{"compound": "Ti at the (10-13)[1-210] symmetric tilt grain boundary in hcp Ru", "system": "substituting for Ru, 1.5 solute atoms per nm²", "method": "r2SCAN meta-GGA", "minimum Ti-Ru distance [angstrom]": 2.71, "Bader charge of the Ti solute [e]": 1.47, "additional expansion perpendicular to the boundary plane vs. the clean boundary [angstrom]": 0.02}